Computed values

| Crystal | System | Method | Remark | Result |
|---|---|---|---|---|
| ordinary C–C bond in the vicinity of the interface of SiO2 with the polar surfaces of 4H-SiC (model 4) | 1.1 Å into the 4H-SiC from interface 1, the Si face, (0001), of 4H-SiC against SiO2, total charge 0, reaction: C-C + HCl → C-Cl + H-C | r2SCAN meta-GGA | one path at one site in one model; not checked against measurements | ΔEIS vs. neutral site + HCl(g) 0.94 eV; ΔETS vs. neutral site + HCl(g) 5.31 eV |
| near-interface regular Si-Si bond in Si4O5N2 on Si(001) | 1.0 Å into the Si from interface 1, total charge 0, reaction: among the atoms of Si-Si + HCl, a step that breaks Si-Si and Cl-H and forms Si-H, Si-Cl and Si-H | HSE06 hybrid DFT | one path at one site in one model; not checked against measurements | ΔEIS vs. neutral site + HCl(g) 0.00 eV; EFS relative to neutral site + HCl(g) 0.35 eV |
| near-interface regular Si-Si bond in SiO2 on Si(001) | 0.2 Å into the amorphous SiO2 from interface 2, total charge 0, reaction: Si-Si + HCl → Si-Cl + H-Si | r2SCAN meta-GGA | one path at one site in one model; an end point may not be fully relaxed; not checked against measurements | ΔEIS vs. neutral site + HCl(g) 0.18 eV |